First-principles data

Within DFT-PBEsol, orthorhombic Pd$_2$Tl (space group Pnma, No. 62) (crystal structure from r2SCAN, cell edges b, a, c in order of increasing length) is found to have a ballistic conductance per unit area across the (001) plane of 0.616 ×10¹⁵ S/m², a ballistic conductance per unit area across the (100) plane of 0.324 ×10¹⁵ S/m², a ballistic conductance per unit area across the (010) plane of 0.531 ×10¹⁵ S/m², a ballistic conductance per unit area across the (110) plane of 0.474 ×10¹⁵ S/m², a ballistic conductance per unit area across the (101) plane of 0.437 ×10¹⁵ S/m² and a ballistic conductance per unit area across the (011) plane of 0.593 ×10¹⁵ S/m². Within DFT (r2SCAN), orthorhombic Rb$_2$LaNb$_2$O$_7$ (space group Cmcm, No. 63) (r2SCAN-relaxed structure, c < b < a) is found to have a ballistic conductance per unit area across the (001) plane of 0.199 ×10¹⁵ S/m², a ballistic conductance per unit area across the (100) plane of 0.00192 ×10¹⁵ S/m², a ballistic conductance per unit area across the (010) plane of 0.193 ×10¹⁵ S/m², a ballistic conductance per unit area across the (110) plane of 0.187 ×10¹⁵ S/m², a ballistic conductance per unit area across the (101) plane of 0.193 ×10¹⁵ S/m² and a ballistic conductance per unit area across the (011) plane of 0.191 ×10¹⁵ S/m². Within DFT-PBEsol, orthorhombic Nb$_5$B$_6$ (space group Cmmm, No. 65) (r2SCAN cell and atomic positions, with b > c > a) is found to have a ballistic conductance per unit area across the (111) plane of 0.589 ×10¹⁵ S/m². orthorhombic Mg$_5$Ga$_2$ (space group Ibam, No. 72) (r²SCAN geometry, c < a < b setting) was studied in DFT (r2SCAN), where its ballistic conductance per unit area across the (001) plane equals 0.475 ×10¹⁵ S/m², its ballistic conductance per unit area across the (100) plane equals 0.449 ×10¹⁵ S/m², its ballistic conductance per unit area across the (010) plane equals 0.486 ×10¹⁵ S/m², its ballistic conductance per unit area across the (110) plane equals 0.475 ×10¹⁵ S/m², its ballistic conductance per unit area across the (101) plane equals 0.478 ×10¹⁵ S/m² and its ballistic conductance per unit area across the (011) plane equals 0.476 ×10¹⁵ S/m².